Computed values

O-site N with added H close to the a-SiO$_{2}$/a-InGaZnO$_{4}$ interface, 1.3 Å into the a-InGaZnO$_{4}$ from interface 1 by r²SCAN (remark: one site in one model; a metastable level in HSE06; the glass itself may hold the carrier; the passivant doesn't stay bonded at the defect; includes a wider rearrangement of the stack; an unsure charge correction; its depth differs with its charge; the same calculation in HSE06 missed its lab check) -> transition level above valence band of amorphous InGaZnO4 (+3/+2) 0.14 eV
elementary step *CH$_{3}$CH$_{2}$CH$_{2}$ → *CH$_{3}$CHCH$_{2}$ + *H on tetragonal-phase MoSi$_{2}$(110) with mixed Mo/Si termination by r2SCAN+rVV10//rev-vdW-DF2 (remark: the same calculation in rev-vdW-DF2 missed its lab check) -> activation barrier from the adsorbed reactant 1.10 eV
Cr on Mo's site in free-standing monolayer 2H-MoS2 by dielectric-dependent range-separated hybrid r2SCAN (remark: a charge is only barely stable; such values missed their lab check) -> transition level above valence band (+1/0) 0.12 eV, transition level below conduction band (+1/0) 2.63 eV, transition level relative to the vacuum level (+1/0) -6.54 eV
unpassivated clean InAs(110) surface, reaction SiH4(g) → SiH3* + H* (dissociative adsorption; SiH3 goes to the As atom and H to the In atom) at two bonded surface atoms (bare In and bare As), cell cross-section 1.57 nm² parallel to the surface by HSE06-D3(BJ)//r2SCAN+rVV10 (remark: not checked against measurements) -> adsorption energy before reaction (negative if bound) -0.43 eV, reaction energy (from the separated reactants to the product) 0.54 eV, reaction energy (from the separated reactants to the product, at the best site found) -0.61 eV
clean iridium (111) surface, ordered monolayer of the thiol C11H25NS (R-SH → RS* + ½ H2, R = 11-aminoundecyl), grafting density 3.93 molecules/nm², 1 per simulation cell by optB88-vdW on rev-vdW-DF2 geometries (remark: this kind of calculation missed its lab check; such changes were mostly too negative; noisy by about 0.05 eV) -> change in work function on coating -2.88 eV
the gas-phase insertion RhCl3 + GeH2 → Rh(GeH2Cl)Cl2 by ωB97X-D3(BJ) -> Hirshfeld charge on the Rh in the product 0.35 e, Hirshfeld charge on the Ge in the product 0.28 e
wurtzite GaN in P63mc, Au on Ga's site, charge +1, spin 3/2, about C3v symmetry, nucleus: Au with 4 N at 2.12 Å, part of the defect and with the most spin by PBEsol on HSE06 geometries (remark: transition-metal guests' couplings missed their lab check; the orbital term is left out, and may be large) -> isotropic ¹⁹⁷Au hyperfine coupling a -63.3 MHz, axial ¹⁹⁷Au hyperfine coupling b (A∥ = a + 2b) 0.49 MHz
bare Cu(111), C atom (bonded to 3 H and N; one of 2 alike) of intact adsorbed (3-dimethylaminopropyl)dimethylindium, coverage 1.14 per nm² by PBEsol ΔSCF on r2SCAN+rVV10 geometries (remark: its lab check passed, but had no case like this; partly dissociated, with a bond stretched by over 18%; at best metastable, as a reacted form is lower) -> core-level C 1s binding energy (from the Fermi level, calibrated to one measured line) 285.17 eV